DFT results

r2SCAN run on Nb3Fe7CoAl (No. 156) finished: partial DOS of Nb 4d states at EF per eV and Nb atom = 1.27, partial DOS of Fe 3d states at EF per eV and Fe atom = 0.50, partial DOS of Co 3d states at EF per eV and Co atom = 0.32, partial DOS of Al 3p states at EF per eV and Al atom = 0.26
r2SCAN run on Y2Ag2In3 (C2/m) finished: partial DOS of Y 4d states at EF per eV and Y atom = 0.73, partial DOS of Ag 4d states at EF per eV and Ag atom = 0.051, partial DOS of In 5s states at EF per eV and In atom = 0.029, partial DOS of In 5p states at EF per eV and In atom = 0.29
r2SCAN run on CoPt5 (No. 123) finished: partial DOS of Co 3d states at EF per eV and Co atom = 1.05, partial DOS of Pt 5d states at EF per eV and Pt atom = 0.99
r2SCAN run on HfCu2Zn10 (No. 69) finished: partial DOS of Hf 5d states at EF per eV and Hf atom = 0.91, partial DOS of Cu 3d states at EF per eV and Cu atom = 0.076, partial DOS of Zn 3d states at EF per eV and Zn atom = 0.007
r2SCAN run on La2Cu5Ga3 (No. 72) finished: partial DOS of La 5d states at EF per eV and La atom = 1.22, partial DOS of La 4f states at EF per eV and La atom = 0.099, partial DOS of Cu 3d states at EF per eV and Cu atom = 0.16, partial DOS of Ga 4s states at EF per eV and Ga atom = 0.059, partial DOS of Ga 4p states at EF per eV and Ga atom = 0.91
r2SCAN+rVV10 run on Th4Sb2AsP (No. 10) finished: partial DOS of Th 6d states at EF per eV and Th atom = 0.48, partial DOS of Th 5f states at EF per eV and Th atom = 0.24, partial DOS of Sb 5s states at EF per eV and Sb atom = 0.002, partial DOS of Sb 5p states at EF per eV and Sb atom = 0.083, partial DOS of As 4s states at EF per eV and As atom = 0.003, partial DOS of As 4p states at EF per eV and As atom = 0.048
r2SCAN run on Cu3Ag (C2/m) finished: partial DOS of Cu 3d states at EF per eV and Cu atom = 0.095, partial DOS of Ag 4d states at EF per eV and Ag atom = 0.052
r2SCAN run on Hf4AlC2P (No. 187) finished: partial DOS of Hf 5d states at EF per eV and Hf atom = 0.56, partial DOS of Al 3p states at EF per eV and Al atom = 0.17, partial DOS of C 2p states at EF per eV and C atom = 0.068, partial DOS of P 3p states at EF per eV and P atom = 0.23
r2SCAN run on Mn2Fe4Al2C (No. 123) finished: partial DOS of Mn 3d states at EF per eV and Mn atom = 1.00, partial DOS of Fe 3d states at EF per eV and Fe atom = 0.67, partial DOS of Al 3p states at EF per eV and Al atom = 0.21, partial DOS of C 2p states at EF per eV and C atom = 0.32
r2SCAN run on Ti11PdP8 (No. 55) finished: partial DOS of Ti 3d states at EF per eV and Ti atom = 0.90, partial DOS of Pd 4d states at EF per eV and Pd atom = 0.23, partial DOS of P 3p states at EF per eV and P atom = 0.053
r2SCAN run on Y3Ni2Rh7 (No. 166) finished: partial DOS of Y 4d states at EF per eV and Y atom = 0.28, partial DOS of Ni 3d states at EF per eV and Ni atom = 0.88, partial DOS of Rh 4d states at EF per eV and Rh atom = 0.81
r2SCAN run on La2Zn4In3Ga (P-4m2) finished: partial DOS of La 5d states at EF per eV and La atom = 0.57, partial DOS of La 4f states at EF per eV and La atom = 0.087, partial DOS of Zn 3d states at EF per eV and Zn atom = 0.010, partial DOS of In 5s states at EF per eV and In atom = 0.027, partial DOS of In 5p states at EF per eV and In atom = 0.31, partial DOS of Ga 4s states at EF per eV and Ga atom = 0.047
r2SCAN+rVV10 run on PtRh3Se8 (No. 12) finished: partial DOS of Pt 5d states at EF per eV and Pt atom = 0.14, partial DOS of Rh 4d states at EF per eV and Rh atom = 0.48, partial DOS of Se 4p states at EF per eV and Se atom = 0.45
r2SCAN run on CaEu2NbO6 (No. 14) finished: partial DOS of Ca 3d states at EF per eV and Ca atom = 0.011, partial DOS of Eu 5d states at EF per eV and Eu atom = 0.019, partial DOS of Eu 4f states at EF per eV and Eu atom = 4.96, partial DOS of Nb 4d states at EF per eV and Nb atom = 0.031, partial DOS of O 2p states at EF per eV and O atom = 0.051
r2SCAN+U run on AgCu3Mn4O12 (No. 204) finished: partial DOS of Ag 4d states at EF per eV and Ag atom = 2.09, partial DOS of Cu 3d states at EF per eV and Cu atom = 0.17, partial DOS of Mn 3d states at EF per eV and Mn atom = 0.14, partial DOS of O 2p states at EF per eV and O atom = 0.48
r2SCAN run on La8Ru2Rh3 (No. 12) finished: partial DOS of La 5d states at EF per eV and La atom = 0.60, partial DOS of La 4f states at EF per eV and La atom = 0.054, partial DOS of Ru 4d states at EF per eV and Ru atom = 0.22, partial DOS of Rh 4d states at EF per eV and Rh atom = 0.096